First-principles data

| Compound | Space group | System | Functional | Remark | Result |
|---|---|---|---|---|---|
| SiO2 on Si(001) under 1.5% biaxial compression | - | Si atom (bonded to 2 O at 1.65 Å and 2 Si at 2.31 to 2.37 Å; 0.7 Å into the amorphous SiO2 from the interface) in a stack | HSE06 ΔSCF | atoms' shifts narrowly missed their lab check; one small model of the interface; the frozen core made Si's shifts 12% too large in test molecules; includes this model's interface dipole | Si 2p binding energy shift relative to the average inside the Si layer 1.90 eV |
| diamond cubic silicon | Fd-3m | substitutional N dopant next to a N interstitial defect, charge 0, atom: Si with 4 Si at 2.32 to 2.36 Å, 3.2 Å from the defect | r2SCAN ΔSCF | such values missed their lab check; one k-point can split like atoms by about 0.3 eV; the frozen core may make Si's shifts 10 to 20% too large | Si 2p core-level shift relative to the perfect crystal -0.17 eV; initial-state component of the silicon 2p XPS chemical shift, referenced to the defect-free host -0.17 eV; final-state relaxation contribution to the Si 2p BE shift from the perfect-lattice value 0.00 eV |
| SiO2/4H-SiC stack with (0001) and (000-1) interfaces | - | Si atom (bonded to 3 O at 1.59 to 1.77 Å and 1 C at 1.87 Å; 2.5 Å from the defect's centre; 1.0 Å into the amorphous SiO2 from the interface at the C face (000-1) of 4H-SiC) at interstitial C (charge +2; 1.9 Å into the amorphous SiO2 from the interface at the C face (000-1) of 4H-SiC) in a stack | HSE06 ΔSCF | atoms' shifts narrowly missed their lab check; one small model of the interface; the frozen core made Si's shifts 12% too large in test molecules; includes this model's interface dipole | Si 2p BE shift (reference: mean peak position inside defect-free 4H-SiC) 4.21 eV |
| α-quartz SiO2 | P3221 | S on O's site next to S on O's site, charge +2, atom: Si with 3 O at 1.58 to 1.59 Å and 1 S at 2.32 Å, 2.3 Å from the defect | r2SCAN ΔSCF | such values missed their lab check; the frozen core may make Si's shifts 10 to 20% too large | Si 2p core-level shift relative to the perfect crystal 1.99 eV; initial-state component of the silicon 2p XPS chemical shift, referenced to the defect-free host 2.48 eV; final-state relaxation contribution to the Si 2p BE shift from the perfect-lattice value -0.49 eV |